Computed values

Calculations on a shorted capacitor of wurtzite Al0.86Sc0.14N (0001) between Ta-ended TaN(111) electrodes (8 cation planes thick, ordered alloy with zigzag chains of the rarer cation, rock-salt TaN strained to fit the film, abrupt single-domain model, planes counted from the interface that the polarization points away from) with r2SCAN+rVV10 (remark: not checked against measurements; an electrode reconstructed) yield a local density of states at the Fermi energy in cation plane 1 of 0.016 per eV per cation, a local density of states at the Fermi energy in cation plane 2 of 0.0012 per eV per cation, a local density of states at the Fermi energy in cation plane 3 of 0.00014 per eV per cation, a local density of states at the Fermi energy in cation plane 4 of 1.8e-05 per eV per cation, a local density of states at the Fermi energy in cation plane 5 of 2e-05 per eV per cation and a local density of states at the Fermi energy in cation plane 6 of 0.00015 per eV per cation. Calculations on a shorted metal-ferroelectric-metal structure of Pca2_1 Hf0.5Zr0.5O2(001) with Mo(110) as top and bottom electrodes (8 cation planes thick, ordered alloy, bcc Mo strained to fit the film, abrupt single-domain model, polarization counted from cubic fluorite, polarized from bottom to top, with one added H atom in the top electrode, one per 79 Å², neutral cell, planes counted from the interface that the polarization points away from) with r2SCAN+rVV10 (remark: not checked against measurements) yield a local density of states at the Fermi energy in cation plane 1 of 0.096 per eV per cation, a local density of states at the Fermi energy in cation plane 2 of 0.0056 per eV per cation, a local density of states at the Fermi energy in cation plane 3 of 0.00030 per eV per cation, a local density of states at the Fermi energy in cation plane 4 of 2.6e-05 per eV per cation, a local density of states at the Fermi energy in cation plane 5 of 5.7e-05 per eV per cation and a local density of states at the Fermi energy in cation plane 6 of 0.00072 per eV per cation.